{"formula": "CuAu-I ordered InGaAs2", "sg": "P-4m2", "case": "Be on Ga's site next to Si on In's site, In and Ga in alternate (001) planes (the real alloy is mostly random), charge 0", "xc": "DFT-r2SCAN", "remark": "such values missed their lab check; one k-point can split like atoms by about 0.3 eV", "ΔEB(As 3d) w.r.t. perfect bulk (initial-state approx., 1 atom, 1.3 Å from defect center) [eV]": 0.18, "initial-state As 3d BE shift vs. pristine bulk (one atom at 3.1 Å from the defect center, lower-valued of 2 distinct environments there) [eV]": -0.26, "initial-state As 3d core-level binding energy shift relative to the pristine crystal for an atom 3.1 Å from the defect center (higher value of 2 inequivalent site types at that distance) [eV]": 0.39, "initial-state As 3d BE shift vs. pristine bulk (one atom at 3.2 Å from the defect center, lower-valued of 2 distinct environments there) [eV]": -0.28, "initial-state As 3d core-level binding energy shift relative to the pristine crystal for an atom 3.2 Å from the defect center (higher value of 2 inequivalent site types at that distance) [eV]": 0.40, "ΔEB(As 3d) w.r.t. perfect bulk (initial-state approx., 1 atom, 4.1 Å from defect center) [eV]": -0.25}
{"formula": "aluminum arsenide (AlAs)", "case": "Si–Si complex (SiAl–SiAl), charge 0", "xc": "DFT-r2SCAN", "remark": "such values missed their lab check; one k-point can split like atoms by about 0.3 eV", "ΔEB(As 3d) w.r.t. perfect bulk (initial-state approx., 1 atom, 1.8 Å from defect center) [eV]": -0.21, "initial-state As 3d core-level shift (CLS) in binding energy vs. pristine bulk, mean over 2 atoms 2.5 Å from the defect centre [eV]": 0.13, "ΔEB(As 3d) w.r.t. perfect bulk (initial-state approx., 1 atom, 3.4 Å from defect center) [eV]": 0.11, "initial-state As 3d core-level shift (CLS) in binding energy vs. pristine bulk, mean over 2 atoms 3.8 Å from the defect centre [eV]": 0.49, "ΔEB(As 3d) w.r.t. perfect bulk (initial-state approx., 1 atom, 5.0 Å from defect center) [eV]": -0.09, "ΔEB(As 3d) w.r.t. perfect bulk (initial-state approx., 1 atom, 5.3 Å from defect center) [eV]": 0.46}